{"compound": "adsorbed CH₂C(CH)N splitting into adsorbed CH₂CN and CH on the η2-CuAl(001) slab (Al/Cu-terminated, axes b < c < a)", "method": "r²SCAN+rVV10//rev-vdW-DF2", "remark": "the same calculation in rev-vdW-DF2 missed its lab check; the surface itself rearranges", "activation barrier relative to the adsorbed reactant [eV]": 1.35}
{"compound": "Ti monomer at a close-packed step on Pt(100)", "method": "RPBE", "remark": "the same calculation in r2SCAN+rVV10 missed its lab check on metal adatoms; the adatom is metastable, as it's lower once it enters or rearranges the surface", "Ead at the lower side of the step edge (isolated-atom reference, negative = stable) [eV]": -7.386}
{"compound": "H adatom on Mo(321) precovered with 1.8 C₆H₆ per nm²", "system": "cell cross-section 1.67 nm^2", "method": "optB88-vdW//rev-vdW-DF2", "remark": "the same calculation in rev-vdW-DF2 missed its lab check on clean surfaces; the clean surface's cell may differ in width", "weakening of adsorption relative to the clean surface (positive if weaker) [eV]": 0.01}
{"compound": "WS2", "space_group": "P63/mmc", "system": "2H polytype, in shear on (10-10) along [-12-10], other stresses relaxed", "method": "r²SCAN+rVV10", "remark": "past the first instability in r2SCAN+rVV10", "strain energy at 14% shear strain [meV/atom]": 99.6, "strain energy at 17.5% shear strain [meV/atom]": 147.9, "strain energy at 21% shear strain [meV/atom]": 200.1, "strain energy at 24.5% shear strain [meV/atom]": 252.9, "strain energy at 28% shear strain [meV/atom]": 303.5}
{"compound": "solid Os(C9H12)(C6H10)(CO) (C9H12 has SMILES C1=CC2CC=CC(C1)C2, C6H10 has SMILES C=C(C)C(=C)C)", "system": "molecular crystal, P1̄ symmetry, primitive-cell Z = 2, hypothetical structure with the Ru analogue as template", "method": "r²SCAN+rVV10//rev-vdW-DF2", "remark": "the same calculation in rev-vdW-DF2 missed its lab check on differences between like compounds; melting and decomposition are ignored", "decimal logarithm of the saturated vapour pressure in Pa at 25 °C": -3.8, "decimal logarithm of the saturated vapour pressure in Pa at 75 °C": -1.0, "decimal logarithm of the saturated vapour pressure in Pa at 125 °C": 1.1, "decimal logarithm of the saturated vapour pressure in Pa at 175 °C": 2.8, "temperature for a sublimation pressure of 1 Torr [K]": 427}
{"compound": "w-AlN with 6.25% Si and 2.08% compensating vacancies on the cation sublattice", "system": "(0001)-oriented film at +3% epitaxial strain, biaxial, one Al₄₄Si₃N₄₈ special quasirandom structure, uniform switching through the hexagonal layered (h-BN-type) phase", "method": "r²SCAN+rVV10", "average volume per cation in the transition-state structure [Å3]": 18.72, "lattice parameter ratio c/a of the transition-state structure": 1.335, "calculated band gap (at the transition state) [eV]": 3.84}
{"compound": "hexagonal lanthana", "space_group": "P3̄m1, No. 164", "system": "hafnium-on-lanthanum substitution paired with a hafnium-on-lanthanum substitution (Hf_La–Hf_La), charge +1, spin 1/2, about C1 symmetry, nucleus: Hf with 6 O at 2.10 to 2.15 Å, part of the defect, 3.96 Å from the atom with the most spin", "method": "r²SCAN on HSE06 geometries", "remark": "this charge is never the stable one", "N↑ − N↓ in the atom's Voronoi cell [electrons]": 0.005}
{"compound": "MoCl4 adsorbed on Si-terminated tetragonal MoSi2(112) precovered with 6.5 CH3 per nm²", "system": "1.24 nm² cell", "method": "rev-vdW-DF2", "remark": "this method missed its lab check on clean surfaces; the surface itself rearranges; the layer rearranges into a higher form than its reference, and a lower one may exist; the layer has a lower arrangement that the search missed; may include a further rebuilding of the surface", "adsorbate binding energy (negative = attractive) [eV]": -0.82}
{"compound": "hydroxylated m-HfO₂(001) at a bridging OH coverage of 7.6 nm⁻²", "system": "C atom (in C7H11HfN; bonded to H, 2 C and Hf; one of 5 alike) of the adsorbed product of the step O-H* + O-Hf(C5H5)(NMe2)2* → (O)2Hf(C5H5)(NMe2)* + HNMe2 (earlier: HfCp(NMe2)3 binds at O-H and loses NMe2 as HNMe2), adsorbed at a surface density of 0.95 × 10¹⁴ per cm²", "method": "PBEsol ΔSCF on r²SCAN+rVV10 geometries", "remark": "not checked against measurements; the product may have lower forms", "C 1s binding energy shift relative to C bonded to H, 2 C and Hf in gas-phase HfCp(NMe2)3 [eV]": -0.17}
{"compound": "aqueous oxidation of the Si-Sb bond of SiH2(OH)-SbH2 (a cluster model of antimony-doped silicon) by ClO⁻", "system": "single-step oxidation in 1 M etchant, 3 extra water molecules treated explicitly", "method": "LC-ωPBE-D3(BJ)/SMD//B3LYP-D4", "remark": "this method missed its lab check; only the oxidant's O transfer was searched, and its Cl transfer may be much faster", "ΔG‡(25 °C, largest rise from reactants or any earlier minimum) [kJ/mol]": 43.9, "log10 k (Eyring, per bond, k in s⁻¹, 25 °C, 1 M etchant)": 5.1}
{"compound": "gas-phase dissociation Hf(NMe2)3(OSiH3) → Hf(NMe2)3 + SiH3O", "method": "r²SCAN-D4//ωB97X-D3(BJ)", "remark": "not checked against measurements", "0 K bond dissociation energy [eV]": 5.96}
{"compound": "beta-Ga2O3", "space_group": "C2/m", "system": "interstitial H next to interstitial O, net spin 1 μB at charge 0 and 0 μB at charge -1, in a metastable form at charge 0", "method": "HISS", "remark": "one charge is never the lowest (negative U); such values missed their lab check", "vertical PL energy, conduction band electron captured by the defect at q = 0 [eV]": 0.50, "vertical optical ionization energy, electron to the conduction band, initial charge state -1 [eV]": 4.90}
{"compound": "reaction Rh(cod)(Cp)* → Rh(cod)* + (Cp)* on Rh(211) precovered with 7.3 CO per nm²", "system": "1.78 nm² cell, cod: 1,5-cyclooctadiene", "method": "optB88-vdW//rev-vdW-DF2", "remark": "the same calculation in rev-vdW-DF2 missed its lab check on clean surfaces' barriers; an adsorbate's ring lies on the surface, and has nearly left its metal", "activation barrier relative to the adsorbed reactant [eV]": 0.21}
{"compound": "4H-SiC", "space_group": "P63mc", "system": "Re on Si's site, 4H polytype, charge +2, spin 1/2, on the quasi-cubic site of Si, about C1 symmetry", "method": "PBEsol on HSE06 geometries", "N↑ − N↓ summed over all C atoms [electrons]": 0.20, "N↑ − N↓ summed over all Re atoms [electrons]": 0.60, "N↑ − N↓ summed over all Si atoms [electrons]": 0.20}
{"compound": "cobalt disilicide (CoSi₂)", "space_group": "Fm3̄m, No. 225", "system": "bismuth-on-cobalt substitution (Bi_Co)", "method": "r²SCAN", "remark": "not checked against measurements", "Bi impurity formation energy, referenced to bulk Bi and bulk Co [eV]": 5.23}
{"compound": "amorphous HfSiO4", "system": "reaction Si-O + NH3 → Si-NH2 + H-O of one molecule with one Si-O bond, at one 1.59 Å bond picked for a low transition state, with the attacked Si bonded to 4 O, and the leaving O to 1 Si and 1 Hf at an angle of 117° to the bond", "method": "PBE0-D3(BJ) on r²SCAN+rVV10 geometries", "remark": "the same calculation in r2SCAN+rVV10 missed its lab check on reaction energies; a learned potential made the glass; other bonds change too; the search is unsure in glasses with a metal; the attacked bond doesn't fully break", "reaction energy ΔE referenced to the isolated molecule and the bare glass, negative if favorable [eV]": -0.33}
{"compound": "diamond cubic Si", "space_group": "Fd-3m", "system": "Pt on Si's site next to Se on Si's site, charge +1, spin 1/2, about C1 symmetry, nucleus: Si with 4 Si at 2.35 to 2.36 Å, 3.87 Å from the atom with the most spin", "method": "r²SCAN on HSE06 geometries", "remark": "sensitive to the k-mesh", "N↑ − N↓ in the atom's Voronoi cell [electrons]": 0.044}
{"compound": "gas-phase dissociative ionization e⁻ + YCl2(OSiMe3) → YCl2⁺ + OSiMe3 + 2 e⁻", "method": "PBE0-D3(BJ)//ωB97X-D3(BJ)", "remark": "not checked against measurements", "thermochemical threshold at 0 K [eV]": 12.21}
{"compound": "aqueous-phase Si–N bond scission by F⁻/NH₄⁺ in the SiN_x model cluster Si(OH)F₂-NHSiH₃", "system": "with 3 extra water molecules treated explicitly, 1 mol L⁻¹ preassembled etchant, via an associative pathway", "method": "ωB97M-V/SMD//B3LYP-D4", "remark": "this method missed its lab check; the change with temperature is unreliable; ωB97M-V's Si-N barriers are far below those from measured etch rates", "ΔG‡(80 °C, largest rise from reactants or any earlier minimum) [kJ/mol]": 49.6, "common logarithm of the transition-state theory (TST) rate per bond per second with 1 molar pre-associated etchant at 80 °C": 5.5}
{"compound": "H loss from SiHI₂* to give SiI₂* and H* on the Si-terminated (110) facet of Mo₃Si already carrying 5.9 O adatoms per nm²", "system": "cell cross-section 1.35 nm^2", "method": "harmonic transition-state theory on RPBE//rev-vdW-DF2", "remark": "the layer rearranges into a higher form than its reference, and a lower one may exist", "log10 of the rate constant of the forward reaction in s⁻¹ at 200 °C": 5.3, "log10 of the rate constant of the forward reaction in s⁻¹ at 300 °C": 6.7, "log10 of the rate constant of the forward reaction in s⁻¹ at 400 °C": 7.6}
{"compound": "amorphous phase of In-Ga-Zn-O with 2:1:2 cation stoichiometry", "system": "O atom (bonded to 2 In and 1 Zn; 3.41 Å from the defect) at interstitial H (charge -1; as a hydroxyl; nearest metals Zn at 2.5 Å, In at 2.8 Å, In at 3.0 Å, In at 3.1 Å and Zn at 3.2 Å)", "method": "HSE06 on r²SCAN geometries", "remark": "such values missed their lab check; a learned potential made the glass; metals trap two of the electrons, and in HSE06 such forms are almost never as stable as charge +1", "oxygen-17 quadrupolar coupling C_Q [MHz]": 5.50}
{"compound": "amorphous InGaZnO₄ surface model (OH coverage = 6.9 nm⁻²)", "system": "band of the O-H stretch of weakly hydrogen-bonded OH bonded to Ga and In (one mode per cell) at the reacting site before the step O-Si(SiCl3)Cl2* + H2O → O-Si(SiCl3)Cl(OH)* + HCl (earlier: Si2Cl6 binds at O-H and loses Cl as HCl; SiCl3 = trichlorosilyl), supercell cross-section 1.2 nm²", "method": "rev-vdW-DF2", "remark": "one small patch, and a learned potential made the glass", "average length of the bonds undergoing the stretching vibration [Å]": 0.978}
{"compound": "amorphous SiO₂ surface model (OH coverage = 4.1 nm⁻²)", "system": "band of the N-C stretch of CH3 bonded to N (mixed with the N-C stretch of CH2 bonded to C and N; the higher in wavenumber of 2 such; one mode per cell) at the reacting site before the step O-H* + O-Hf(NEtMe)3* → (O)2Hf(NEtMe)2* + HNEtMe (earlier: Hf(NEtMe)4 binds at O-H and loses NEtMe as HNEtMe), supercell cross-section 1.5 nm²", "method": "rev-vdW-DF2", "remark": "not checked against measurements; one small patch, and a learned potential made the glass", "IIR per cell (E ⊥ surface) [km/mol]": 0.6}
{"compound": "C-on-O substitutional defect near the amorphous HfO₂/amorphous In₃GaZn₂O₈ heterointerface", "system": "d_int = 6.4 Å (in a-In₃GaZn₂O₈, from interface #2)", "method": "r²SCAN", "remark": "one site in one model; one charge is only metastable; includes a wider rearrangement of the stack; the same calculation in HSE06 missed its lab check", "ε(+6/+5) − E_VBM, a-In₃GaZn₂O₈ [eV]": 2.98}
{"compound": "a-SiO₂ between two W(110) contacts (1.8 extra O/nm²)", "system": "O atom (bonded to 1 Si at 1.66 Å and 3 W at 2.12 to 2.34 Å; 2.8 Å from the defect's centre; 1.5 Å outside the electrode's outer plane) at interstitial O (1.2 Å outside the electrode's outer plane) in a stack", "method": "PBEsol ΔSCF on r²SCAN geometries", "remark": "atoms' shifts narrowly missed their lab check; one small model of the interface; the stack has a lower, rebuilt form; the oxide's binding energies are probably too high", "O 1s XPS peak position in binding energy (EF = 0, calibrated to one measured peak) [eV]": 532.11}
{"compound": "silicon carbodiimide nitride (Si₂CN₄)", "space_group": "Aea2, No. 41", "system": "chromium-on-carbon substitution (Cr_C)", "method": "r²SCAN with HSE06 band edges", "remark": "such peaks were too low in GaN; this method missed its lab check on levels", "PL band maximum ħω_max for radiative capture of a VBM hole in charge state -1 [eV]": 1.84}
{"compound": "I-doped cubic ZnS (F-43m) with 3.12% of the S sites substituted (8.0×10²⁰ cm⁻³)", "system": "without spin-orbit coupling, periodic arrangement of neutral dopant atoms, undoped bulk r2SCAN cell dimensions", "method": "TASK on r²SCAN geometries", "remark": "not checked against measurements; the mass is rough, as the band is strongly mixed", "doped-to-undoped band velocity ratio at the Fermi surface, corrected for supercell band folding": 1.05}
{"compound": "anatase titanium dioxide", "space_group": "I4₁/amd, No. 141", "system": "cobalt-on-titanium substitution (Co_Ti), charge +1, spin 1, about Cs symmetry, nucleus: Ti with 6 O at 1.94 to 2.00 Å, 3.01 Å from the atom with the most spin", "method": "r²SCAN on HSE06 geometries", "remark": "a lower, rearranged state exists", "N↑ − N↓ in the atom's Voronoi cell [electrons]": 0.001}
{"compound": "2H-molybdenum disulphide", "space_group": "P6₃/mmc, No. 194", "system": "manganese-on-molybdenum substitution (Mn_Mo)", "method": "HSE06", "remark": "less sure for a partly filled d or f shell; this method missed its lab check", "(0/-) level's depth below the conduction band minimum [eV]": 0.68}
{"compound": "Si dangling bond backed by two C and one N near the nitrided SiO₂/4H-SiC(112̄0) interface", "system": "0.6 Å into the 4H-SiC from interface 1, total charge 0, reaction: Si• + H2O → Si-OH + H", "method": "r²SCAN", "remark": "one path at one site in one model; the bonds that change differ from those named; the reactants have a lower arrangement; not checked against measurements", "forward energy barrier [eV]": 0.73, "energy difference between final and initial states, E_f − Ei [eV]": -0.15}
{"compound": "amorphous LaAlO3", "system": "reaction La-O + CH3OH → La-OCH3 + H-O of one molecule with one La-O bond, at one 2.68 Å bond picked as typical, with the attacked La bonded to 6 O, and the leaving O to 1 Al and 3 La at angles of 92°, 100° and 141° to the bond", "method": "PBE0-D3(BJ) on r²SCAN+rVV10 geometries", "remark": "a learned potential made the glass", "calculated band gap Eg at Γ of the pristine host (no molecule present) [eV]": 5.87, "calculated cell bandgap at the Γ point with the molecule adjacent, prior to reaction [eV]": 5.71}
{"compound": "amorphous Ga-Zn oxide (Ga:Zn = 1:5)", "system": "O atom (bonded to 1 Ga and 2 Zn; 2.30 Å from the defect) at interstitial H (charge -1; as H on metal; nearest metals Zn at 1.6 Å, Zn at 1.7 Å, Zn at 3.1 Å, Zn at 3.5 Å and Ga at 3.5 Å)", "method": "r²SCAN", "remark": "such values missed their lab check; a learned potential made the glass; usually not the lowest form at this charge; includes a lasting rearrangement of the glass", "oxygen-17 quadrupolar coupling C_Q [MHz]": 3.89, "electric field gradient asymmetry parameter": 0.14}